DFT results

rVV10 gives monoclinic Sn<sub>2</sub>CuO<sub>2</sub>Cl<sub>2</sub> (C2/m, #12) a DOS within ~0.2 eV of E<sub>F</sub> of 0.313 states/eV per atom, a spin polarisation near the Fermi level of -51.55 % and a largest local magnetic moment (spin contribution) of 0.499 μ_B.
vdW-DF-cx predicts that orthorhombic W<sub>2</sub>IrPt (Pmm2, #25) has a ΔE<sub>f</sub> of -0.3 eV atom⁻¹.
DFT (PBEsol) gives rhombohedral LaRhF<sub>6</sub> (R-3, #148) a mean nearest-neighbor separation of 2.011 angstrom.
PBEsol+DMFT predicts that orthorhombic WTiSi (Pmmn, #59) has a maximum dynamically screened moment of a d shell in the paramagnetic state of 0.108 μ_B, a maximum short-time (τ = 0) d-shell moment of 1.631 μ_B and a quasiparticle mass enhancement of 1.107.
SevenNet-l3i5 (machine-learned potential) gives Gd3RbNa2S6 (C2/m) (remark: without LO-TO splitting) a highest phonon wavenumber at q = 0 (without LO–TO splitting) of 269 cm⁻¹.
WC predicts that orthorhombic Ti<sub>3</sub>Zn<sub>2</sub>Ga (Cmmm, #65) has a DOS within ~0.2 eV of E<sub>F</sub> of 0.938 states/eV per atom.
hybrid DFT (HSE06) predicts that monoclinic Zn<sub>2</sub>HgSeTe<sub>2</sub> (Cm, #8) has a density of 6.379 g cm⁻³, a mean nearest-neighbor separation of 2.579 angstrom, a unit-cell parameter a of 14.38 angstrom, a unit-cell parameter b of 4.330 angstrom, a c lattice constant of 6.138 angstrom and a lattice parameter β (conventional cell) of 115.0 deg.
DFT (r2SCAN) predicts that tetragonal MnAgZnIn (P4mm, #99) has a softest optical mode frequency at q = 0 (negative if unstable) of 75.91 cm⁻¹.
hybrid DFT (HSE06) gives monoclinic PtTe<sub>5</sub> (P2/m, #10) (shear strain of +3.38% between the [010] and [100] directions) a DOS within ~0.2 eV of E<sub>F</sub> of 0.129 states/eV per atom, a total energy per atom referenced to zero strain of 3.820 meV/atom and a shearing stress of 1.248 GPa.
PET-MAD-S 1.6+D3(BJ) (machine-learned potential) gives AlTe (R3m) (at 8 GPa) an average volume per atom of 26 Å^3/atom.
DFT (r2SCAN) gives monoclinic ordered Ge<sub>0.25</sub>Si<sub>0.75</sub> (C2/m, #12) a theoretical electronic band gap of 0.7 eV.
DFT (PBEsol) gives trigonal InAl<sub>2</sub>NP<sub>2</sub> (P3m1, #156) a Voigt–Reuss–Hill shear modulus of 44.68 GPa, an E<sub>VRH</sub> of 116.0 GPa, a c<sub>11</sub> of 164.7 GPa, a c<sub>12</sub> of 63.52 GPa, a c<sub>13</sub> of 54.12 GPa and a c<sub>33</sub> of 192.2 GPa.
hybrid DFT (HSE06) gives half-Heusler TiPdGe a theoretical electronic band gap of 1.0 eV.
DFT (PBEsol) gives orthorhombic ordered SnSe<sub>0.8</sub>Te<sub>0.2</sub> (Immm, #71) an average volume per atom of 27 Å^3/atom.
PBEsol on HSE06 bands + SOC predicts that GaAlP2 (R3m) (-0.75% biaxial strain in the (0001) plane) has an orientation-averaged electron mobility at room temperature of 332.4 cm²/(V s), an average electron mobility in the strained plane at room temperature of 284.1 cm²/(V s), an electron mobility μ<sub>e</sub> normal to the strain plane at room temperature of 428.9 cm²/(V s) and a mean in-plane hole mobility at room temperature (plane of strain) of 256.6 cm²/(V s).
PET-OMat-S (machine-learned potential) gives trigonal ordered Cd<sub>0.5</sub>Hg<sub>0.5</sub>S (P3m1, #156) (-1.2% (0001) biaxial strain) an average lattice thermal conductivity at room temperature of 2.140 W/(m·K), an in-plane (⊥ c) lattice thermal conductivity at room temperature of 2.285 W/(m·K), a lattice thermal conductivity κ<sub>L</sub> along c at room temperature of 1.850 W/(m·K) and an isotropic average of the lattice thermal conductivity tensor at room temperature in the absence of isotopic disorder of 2.167 W/(m·K).